tungsten trisulfide (WS3) (#221) was studied in optB88-vdW (remark: doubtful: it includes the strain energy of another functional's geometry), where its relative energy vs. the P6/mmm polymorph equals 35.12 meV per atom.

mercury (Hg) (#12) was studied in r²SCAN (remark: doubtful: it includes the strain energy of another functional's geometry), where its relative energy vs. the P6/mmm polymorph equals 5.69 meV per atom.